DFT results

RPBE on rescaled r2SCAN geometries predicts that a freestanding nanowire (growth direction [2-1-10], diameter 1.25 nm) of rhenium (P63/mmc) (periodic cell containing 23 atoms) (remark: not checked against measurements) has a per-atom excess energy E_exc vs. bulk (0 K) of 0.890 eV/atom and a surface excess energy based on nominal area at 0 K of 2.98 J m⁻². r2SCAN molecular dynamics gives one impact of a neutral 50 eV Kr atom on Cl-covered Si0.5Ge0.5(100)(2×1) (two Cl per dimer, one on each atom) (0° incidence, line of flight 0.53 Å from Cl located 2.0 Å above the top and 1.22 Å from Ge located at the top, surface temperature 0 K) (remark: the slab is thin for this impact; one trajectory, not a mean) a final kinetic energy of the remaining atoms after 570 fs of 7.24 eV, a rise in the system's potential energy when the run ends at 570 fs of 17.18 eV and an energy lost to the surrounding solid (modeled as damping) by the end of the simulation at 570 fs of 23.78 eV. ωB97M-V//ωB97X-D3(BJ) predicts that the reactant complex of the gas-phase insertion MoOCl4 + SiHCl → MoO(SiHCl2)Cl3 (singlet) (remark: not checked against measurements) has a relative enthalpy at 298 K (vs. separated reactants) of -78.3 kJ/mol. r2SCAN on HSE06 geometries predicts that C(O)–H(i) in bixbyite indium oxide (Ia-3) (charge 0, spin 1/2, about C1 symmetry, nucleus: In with 5 O at 2.14 to 2.26 Å and 1 C at 2.20 Å, 2.2 Å from the atom with the most spin) (remark: this charge is never the stable one; the isotropic part lacks core polarization) has an isotropic part of the ¹¹⁵In hyperfine interaction of -91.2 MHz and a ¹¹⁵In dipolar hyperfine coupling T (A∥ = A_iso + 2T) of 11.3 MHz. HSE06 ΔSCF on r2SCAN+rVV10 geometries predicts that a C atom (bonded to 2 H and 2 C; one of 2 alike) of intact adsorbed butanal on surface-hydroxylated m-ZrO2(-111) (4.5 OH_br/nm²) (at a coverage of 0.75/nm²) (remark: its lab check passed, but had no case like this; a bond of the surface opens) has a binding energy Eb of the carbon 1s level with respect to the vacuum level of the surface without adsorbates (calibrated to one measured line) of 289.72 eV. HISS predicts that N on Si's site next to interstitial C in diamond cubic Si (Fd-3m) (net spin 1 μB at charge 0 and 0 μB at charge -1) (remark: such values missed their lab check) has a vertical photoionization energy for electron emission from charge state -1 of 0.32 eV and a vertical optical emission energy, defect to valence band, charge -1 before capture of 1.10 eV. B2GP-PLYP-D3(BJ)//ωB97X-D3(BJ) predicts that the gas-phase dissociation YH(NMe2)2 → Y(NMe2)2 + H (remark: not checked against measurements) has a bond dissociation energy D_0 of 2.96 eV. PBEsol gives an ordered alloy with Y on 1 of 16 W sites in W (Im-3m) (neutral W15Y cell of symmetry Pm-3m, in tension along [100], other stresses relaxed) a true axial stress σt under 1% tensile strain of 3.67 GPa, a true axial stress σt under 2.5% tensile strain of 8.82 GPa, a true axial stress σt under 5% tensile strain of 16.2 GPa, a true axial stress σt under 7.5% tensile strain of 21.5 GPa, a true axial stress σt under 10% tensile strain of 24.9 GPa and a true axial stress σt under 12.5% tensile strain of 26.4 GPa. r2SCAN predicts that Vac(N)–H(i) in zinc-blende boron nitride (charge +1, nearly C3v symmetry, local vibrational mode: the only one, mainly a stretch of B-H) has a harm. freq. of 2194 cm⁻¹, a harmonic LVM frequency ω after D-for-H substitution at the defect of 1610 cm⁻¹ and a harmonic frequency with ¹⁰B replacing one ¹¹B atom 1.22 Å from the defect's H of 2201 cm⁻¹. r2SCAN predicts that a Ga atom (bonded to 4 O; to 5 O without the defect; 2.47 Å from the defect) at an O vacancy holding one H (charge -1; as H on metal; the missing O was bonded to 3 Ga; nearest metals Ga at 1.9 Å, Ga at 2.2 Å, Ga at 2.5 Å, Ga at 2.5 Å and Ga at 2.9 Å) in amorphous In-Ga mixed oxide with a molar In-to-Ga ratio of 1:2 (remark: not checked against measurements; a learned potential made the glass; metals trap two of the electrons, and in HSE06 such forms are almost never as stable as charge +1; includes a lasting rearrangement of the glass; without the cell's charged background, about 0.2 eV higher per unit of positive charge; with the core hole its sign may differ) has an initial-state chemical shift of the Ga 1s binding energy from its mean in the defect-free film of 0.03 eV and an initial-state chemical shift of the Ga 1s XPS binding energy from the same atom's defect-free value of 0.37 eV. LAK on r2SCAN geometries predicts that an O atom (of a hydroxyl; neighbours Zn at 2.03 Å (which has 4 O), Zn at 2.11 Å (3 O), Zn at 2.16 Å (4 O); H at 0.969 Å; 0.97 Å from the defect) at interstitial H (charge -1; as a hydroxyl; nearest metals Zn at 2.4 Å, Zn at 2.4 Å, Zn at 2.7 Å, Zn at 2.8 Å and Zn at 2.9 Å) in amorphous In-Zn mixed oxide with a molar In-to-Zn ratio of 1:3 (remark: such values missed their lab check; a learned potential made the glass; it may ionize in a larger cell; metals trap two of the electrons, and in HSE06 such forms are almost never as stable as charge +1; includes a lasting rearrangement of the glass) has a ¹⁷O NMR quadrupolar coupling parameter C_Q of -7.30 MHz and an EFG asymmetry parameter η of 0.48. r2SCAN predicts that an O atom (bonded to 3 Ga; 2.79 Å from the defect) at an O vacancy (charge 0; the missing O was bonded to 2 Ga and 1 Zn; nearest metals Ga at 1.6 Å, Ga at 1.6 Å, Zn at 2.3 Å, Ga at 2.9 Å and Ga at 3.2 Å) in amorphous Ga-Zn mixed oxide with a molar Ga-to-Zn ratio of 5:1 (remark: such values missed their lab check; a learned potential made the glass) has a ¹⁷O NMR quadrupolar coupling parameter C_Q of 5.52 MHz and an EFG asymmetry parameter η of 0.29.